With GFN1-xTB (tight binding), we obtain for Sn4Si3Ge (space group P3m1) (-1.5% biaxial strain in the (0001) plane) an energy difference ΔE with respect to the unstrained lattice of 4.496 meV atom⁻¹ and an average in-plane stress (σxx + σyy)/2 (tensile > 0) of -1.752 GPa.

With HSE06 hybrid DFT, we obtain for Al1 As1 In1 P1 (space group P3m1) a theoretical energy gap of 1.60 eV.